{"compound": "alpha-quartz silica", "space_group": "P3₂21", "system": "Ge_Si-Liᵢ complex, charge 0, spin 1/2, about C1 symmetry, nucleus: O with 2 Si at 1.61 Å, 3.35 Å from the atom with the most spin", "method": "HSE06", "remark": "this charge is never the stable one", "¹⁷O Fermi contact term [MHz]": -15.8, "anisotropic part b of the ¹⁷O hyperfine interaction (A∥ = a_iso + 2b) [MHz]": -1.66, "¹⁷O nuclear quadrupole coupling e²Qq/h [MHz]": -5.49, "η": 0.20, "net unpaired spin inside the atomic Voronoi polyhedron [electrons]": 0.031, "s contribution to the site's PAW-sphere spin magnetisation [electrons]": 0.002}
{"compound": "amorphous Al₂O₃ film on amorphous InGaZn₄O₇", "system": "O atom (bonded to 1 W at 1.81 Å and 1 Zn at 1.98 Å with an angle of 145°; bonded to the added W; 1.4 Å into the amorphous InGaZn4O7 from the interface) at W on Zn's site with added H (charge +5; 1.9 Å into the amorphous InGaZn4O7 from the interface) in a stack", "method": "r2SCAN ΔSCF on HSE06 geometries", "remark": "atoms' shifts narrowly missed their lab check; one small model of the interface; includes a wider rearrangement of the stack; an unsure alignment", "ΔEB(O 1s) referenced to the average line position inside the a-InGaZn₄O₇ layer without the defect [eV]": 1.18}
{"compound": "a-InGaZnO (In:Ga:Zn = 3:2:1)", "system": "In atom (bonded to 5 O; 3.93 Å from the defect) at an O vacancy (charge 0; the missing O was bonded to 3 In and 1 Ga; nearest metals Ga at 1.6 Å, In at 2.0 Å, In at 2.6 Å, In at 2.6 Å and In at 3.6 Å)", "method": "r²SCAN", "remark": "not checked against measurements; a learned potential made the glass; with the core hole its sign may differ", "initial-state In 1s binding energy relative to the average for indium in the defect-free film [eV]": 0.84, "initial-state indium 1s core-electron binding energy minus that of the same atom without the defect [eV]": 0.01}
{"compound": "MoN", "space_group": "Pnma", "system": "F migration by the interstitial mechanism, at the highest saddle for diffusion within the (100) plane, F next to 2 Mo and 4 N, host N displaced off the lattice sites", "method": "r²SCAN", "remark": "rough, from a coarse k-mesh", "relaxation volume ΔV_rel [Å^3]": 13.9}
{"compound": "amorphous gallium-zinc oxide (1:5 Ga:Zn)", "system": "O atom (bonded to 1 Ga and 2 Zn; 3.68 Å from the defect) at an O vacancy (charge +2; the missing O was bonded to 1 Ga and 3 Zn; nearest metals Zn at 2.0 Å, Zn at 2.4 Å, Zn at 2.6 Å, Ga at 2.6 Å and Zn at 3.0 Å)", "method": "LAK on r2SCAN geometries", "remark": "such values missed their lab check; a learned potential made the glass", "¹⁷O C_Q [MHz]": 3.11}
{"compound": "bare m-HfO₂(001) surface", "system": "surface Hf atom (bonded to 4 O, and to O of the adsorbate; 0.9 Å below the adsorbate-free surface's top heavy atom) beside intact adsorbed H2O2, θ = 0.95 nm⁻²", "method": "HSE06 ΔSCF on r2SCAN+rVV10 geometries", "remark": "its lab check passed, but had no case like this; the surface is metastable, as it has a lower form; its calibration, in a metal, may not carry over; at best metastable, as a reacted form is lower; a bond of the surface opens; less sure for a transition metal in a compound", "Hf 4f7/2 BE (vs. E_vac of the adsorbate-free surface, one-point calibration to experiment) [eV]": 22.36}
{"compound": "solid Cr(C9H12O3)(CO)3 (C9H12O3 has SMILES COc1cc(OC)cc(OC)c1)", "system": "molecular crystal, space group R3c, 2 formula units per primitive cell", "method": "rev-vdW-DF2", "remark": "this method missed its lab check on differences between like compounds; probably too high, as the crystal has no thermal expansion or disorder", "sublimation entropy ΔS_sub at 298 K and 1 bar [J/(mol K)]": 229}
{"compound": "HfO₂:Y (Pca2₁, 6.25% cation-site substitution, 1.56% of O sites vacant for charge balance)", "system": "(111) film, 0% biaxial strain, Hf₃₀Y₂O₆₃ SQS cell, homogeneous polarization switching via Pbcm with O crossing the cation planes", "method": "r2SCAN+rVV10", "V/N_cation at the transition state [Å^3]": 32.95, "theoretical bandgap (at the transition state) [eV]": 3.84}
{"compound": "alpha-Al2O3", "space_group": "R-3c", "system": "La on Al's site next to Y on Al's site, charge 0, atom: Y with 10 O at 2.04 to 3.06 Å, part of the defect", "method": "HSE06 ΔSCF on r2SCAN geometries", "remark": "such values missed their lab check, which had only other elements", "Y 3d BE shift referenced to the yttrium-on-aluminum defect with charge 0 [eV]": 0.10}
{"compound": "LaF₃(0001)", "system": "reaction La* + F* + Htfac(g) → La(tfac)* + HF(g) (tfac = trifluoroacetylacetonate) at a top La atom (originally bonded to 9 F), surface unit cell of 1.33 nm²", "method": "HSE06-D3(BJ)//r2SCAN+rVV10", "remark": "not checked against measurements", "ligand uptake energy (negative = exothermic) [eV]": -0.27}
{"compound": "interstitial H near the interface of SiO₂ with Al₀.₂₅Ga₀.₇₅N of either polarity", "system": "2.4 Å into the amorphous SiO2 from interface 1, the metal face, (0001), of Al0.25Ga0.75N against SiO2, bonded to 1 O at charge +1, bonded to 1 Al + 1 Si at charge -1", "method": "TASK", "remark": "one site in one model; shallow levels aren't counted; its depth differs with its charge", "preferred charge state in the p-type limit (Fermi level at the Al₀.₂₅Ga₀.₇₅N VBM) [e]": 1, "stable charge q at the Al₀.₂₅Ga₀.₇₅N conduction-band edge Fermi level position [e]": -1}
{"compound": "fcc Cu Σ13 (320)[001] symmetric tilt grain boundary containing Ar", "system": "replacing Cu at the most compressed boundary site, coverage of one solute atom per 0.69 nm²", "method": "r²SCAN", "remark": "this method missed its lab check", "solute segregation energy, referenced to a substitutional site in bulk Cu (negative values favour segregation) [eV]": -0.92}